[HSE06] interstitial F in amorphous In-Zn oxide (In:Zn = 1:3), at a site where it rests at charge -1 as a fluoride ion, with F bonded to In at 2.27 Å, Zn at 2.31 Å, Zn at 2.34 Å, In at 2.39 Å, Fermi level at the conduction band minimum, against ½F2 (remark: a learned potential made the glass; not checked against measurements; one site in one model): formation energy (charge -1) = -2.56 eV
[HSE06] V_O defect in the interface region of SiO2 on Si(110), 3.4 Å into the amorphous SiO2 from interface 2, at a site bonded to 2 Si, Fermi level at the VBM of Si, against O2 molecules (remark: one site in one model; probably a metastable form; not checked against measurements): formation energy (charge +1) = 6.28 eV